Formula & Space group & System & Functional & Remark & Maximum short-time (τ = 0) d-shell moment [Bohr magnetons] \\
\hline
CuSr₂O₃ & Immm, #71 & -1% strain applied along the [001] axis & PBEsol+DMFT & - & 0.756 \\
WNbSSe₃ & P3m1, #156 & - & PBEsol+DMFT & doubtful: differences from other cells or methods may come from unequal k-meshes, smearings or other settings & 1.708 \\